Calculated properties

When Al₂STe₂ (Imm2) is calculated with HSE06, the elastic Debye temperature is 223.0 K.
When MgHfNbC (P2/m) is calculated with r²SCAN, the elastic Debye temperature is 376.8 K.
When Pb₃STe₂ (P-3m1) is calculated with r²SCAN, the elastic Debye temperature is 193.0 K.
We ran r²SCAN on Ti₂BiAs (R-3m) (in the Zr₂BiAs lattice) and found that its elastic Debye temperature is 232.9 K.
We ran r²SCAN on In₂Al₂P₃Sb (Cm) (in the Ga₂Al₂P₃Sb lattice) and found that its elastic Debye temperature is 330.1 K.
We ran HSE06 on BeSnPSb (Cc) and found that its elastic Debye temperature is 345.5 K.
When WRhNi₂ (P4/mmm) is calculated with r²SCAN, the elastic Debye temperature is 375.6 K.
When ScPt2Ag (P4/mmm) is calculated with GGA-PBEsol, the elastic Debye temperature is 312.5 K.
We ran GGA-PBEsol on CoNiSn (F-43m) (remark: not the ground state) and found that its elastic Debye temperature is 238.7 K.
When ZrNi₃Ge₂Si₂ (Pm) is calculated with GGA-PBEsol, the elastic Debye temperature is 368.9 K.
We ran GGA-PBEsol on NbZr₂Ru₄Ge₂Si₂ (Immm) and found that its elastic Debye temperature is 432.4 K.
When Sr₂Ni₄Mg₃Zn₃ (P6/mmm) is calculated with PET-OMat-S (machine-learned potential), the elastic Debye temperature is 311.9 K.
When In4GaP4As (I-4m2) is calculated with GGA-PBEsol, the elastic Debye temperature is 298.4 K and the hole mass (harmonic mean over directions) is 0.092 m_e.
When Cu₅Fe (Cmmm) is calculated with r²SCAN, the elastic Debye temperature is 369.6 K.
When RbMgSb (P4/nmm) is calculated with r²SCAN, the elastic Debye temperature is 196.0 K.
We ran r²SCAN on NiMoH₆ (R-3m) and found that its elastic Debye temperature is 569.5 K.